First-principles data

At the DFT-PBEsol level, the (010) face of InGaBP<sub>3</sub> [Cm] (7.3 Å thick layer) shows an ionization energy of 5.22 eV.